DFT results

## A-lanthanum sesquioxide, C substituting for La, spin magnetic moments of 2 and 1 μB in charge states -3 and -4, respectively
DD-r²SCAN results
remark: the same atoms are lower as another defect; from an extrapolated curve; such barriers missed their lab check, and real ones can be far lower
classical capture barrier from the configuration-coordinate curves (electron capture at charge -3): 0.01 eV

## TiN(111) with NH adsorbed at 100% of the lattice positions that the next N atoms would occupy, C atom (bonded to O, and to N of the surface) of intact adsorbed CO, 1.08 nm⁻² coverage
r²SCAN on r²SCAN+rVV10 geometries results
remark: an idealized termination; a bond of the surface opens
Bader charge of C (ground state): 1.95 e
Bader charge of C (with the core hole, counting its charge): 0.33 e
adsorbate's gain of Bader electrons with the core hole (which overstates the charge transfer): 1.93

## amorphous In-Ga-Zn oxide (In:Ga:Zn = 1:3:6), O atom (neighbours Ga at 1.86 Å (which has 4 O), Zn at 2.02 Å (4 O), Zn at 2.03 Å (4 O), Zn at 2.11 Å (4 O)), defect-free, quenched sample 8, 1 eV broadening, energy scale calibrated to ZnO's measured peak
r²SCAN with a full core hole results
remark: such values missed their lab check; a learned potential made the glass
onset of the O K-edge absorption (where the cross-section reaches 0.25 Mb): 532.73 eV
centroid of the O K-edge absorption (over 528 to 548 eV): 538.59 eV
peak energy of the O K-edge absorption (1st of 4 peaks): 534.8 eV
peak energy of the O K-edge absorption (2nd of 4 peaks): 536.8 eV
peak energy of the O K-edge absorption (3rd of 4 peaks): 542.4 eV
peak energy of the O K-edge absorption (4th of 4 peaks): 545.4 eV

## Mo interstitial in a-Al3O3N, charge state +2, averaged over cells
HSE06 on r²SCAN geometries results
remark: not checked against measurements; a learned potential made the glass; a lower path may be missing
barrier to migrate 10 Å from its lowest site: 3.44 eV

## O interstitial near the o-Hf0.5Zr0.5O2(100)/a-Al2O3 interface, 0.6 Å into the orthorhombic Hf0.5Zr0.5O2 from interface 1, bonded to 1 Al + 1 Hf + 1 O + 1 Zr at charge +2, bonded to 1 Al + 1 Hf + 1 Zr at charge -2
r2SCAN results
remark: one site in one model; the defect moves or rebonds away from this site; the same calculation in HSE06 missed its lab check
effective correlation energy U (charge +1): -0.13 eV
effective correlation energy U (charge 0): 1.30 eV
effective correlation energy U (charge -1): -0.31 eV

## monoclinic zirconium(IV) oxide (P2_1/c, monoclinic), Os substituting for Zr, charge +1, spin 3/2, about C1 symmetry, nucleus: O with 1 Os at 2.03 Å and 3 Zr at 2.19 to 2.35 Å, 2.03 Å from the atom with the most spin
HSE06 results
isotropic ¹⁷O hyperfine coupling a: -3.75 MHz
axial ¹⁷O hyperfine coupling b (A∥ = a + 2b): 3.02 MHz
quadrupole coupling eQVzz/h of ¹⁷O: -3.39 MHz
field-gradient asymmetry η: 0.12
net spin on the atom (in its Voronoi cell): 0.096 electrons
net s spin on the atom (in its PAW sphere): 0.002 electrons

## an O vacancy with added 2 F near the interface of HfO2 on Ge(001), 0.4 Å into the amorphous HfO2 from interface 1, the upper (001) face of Ge against HfO2
HSE06 results
remark: one site in one model; a metastable level; includes a wider rearrangement of the stack; this method missed its lab check
transition level above valence band of Ge (-1/-2): 0.62 eV

## TiSi2 (Fddd), randomly placed Sn atoms on Si sites, 6.2 per 100 lattice sites, or 9% of the Si sites
r²SCAN on PBEsol geometries results
density of states at the Fermi level: 0.36 states/(eV atom)

## zinc-blende SiGe, Pd substituting for Si, an ordered alloy, charge -1, spin 1/2, about C1 symmetry, nucleus: Si with 4 Ge at 2.40 to 2.41 Å, 3.79 Å from the atom with the most spin
DD-PBE0 on HSE06 geometries results
remark: not the lowest state that a search found; the ground state is unsure; sensitive to the k-mesh; rough, as it's sensitive to the k-mesh; the isotropic part lacks core polarization
isotropic ²⁹Si hyperfine coupling a: -33.0 MHz
axial ²⁹Si hyperfine coupling b (A∥ = a + 2b): -4.05 MHz

## gaseous SnMe3(NiPr2), name: (diisopropylamido)trimethyltin
ωB97M-V//ωB97X-D3(BJ) results
N 2p share of the orbital emptied by vertical ionization: 73 %
C 2p share of the orbital emptied by vertical ionization: 18 %
C 2s share of the orbital emptied by vertical ionization: 4 %
root-mean-square radius of the orbital emptied by vertical ionization: 1.7 Å

## reaction CH3OH* → CH3* + OH* on Mo(110) precovered with 1.1 PhMe per nm², simulation cell of 1.75 nm² in the surface plane
harmonic transition-state theory on r²SCAN+rVV10//rev-vdW-DF2 results
remark: the same calculation in rev-vdW-DF2 missed its lab check on clean surfaces' barriers; any barrier to entering the layer is left out
log10 of the reaction probability per collision from the gas (300 °C, if the layer doesn't block it): -2.4

## bulk SrF2 (Fm-3m), etch reaction SrF2(s) + CF3COOH(g) → SrF(CF3COO)(g) + HF(g)
r²SCAN+rVV10 results
overall reaction energy per atom removed: 4.04 eV